Simulation summary

ωB97X-D3(BJ) predicts that gaseous SiMe3Et (name: ethyltrimethylsilane) has a Si-C distance (center to ligand) of 1.880 Å, a smallest C-Si-C angle of 109 degrees and a largest C-Si-C angle of 110 degrees.